HISS gives defect complex of an oxygen vacancy and an added hydrogen atom near the a-Al2O3/a-SiO2 heterointerface (1.7 Å into the amorphous SiO2 from interface 1) (remark: one site in one model; the passivant doesn't stay bonded at the defect; the same calculation in HSE06 missed its lab check) a defect level (+3/+1) above EV of a-Al2O3 of 2.43 eV.